Simulation summary

formula	space group	method	result
Zn2Cr4CAs	P-3m1	PBEsol	second-order elastic constant C13 126.2 GPa; second-order elastic constant C33 318.1 GPa; second-order elastic constant C44 96.03 GPa; max. atomic spin moment ms 0.307 μB; ν (Hill average) 0.273; longitudinal acoustic velocity (polycrystalline average) 6.340 km/s
Ag2Ba	P6/mmm	r2SCAN	second-order elastic constant C13 24.26 GPa; second-order elastic constant C33 40.07 GPa; second-order elastic constant C44 17.67 GPa; ν (Hill average) 0.312; longitudinal acoustic velocity (polycrystalline average) 2.973 km/s; shear sound speed (polycrystalline) 1.553 km/s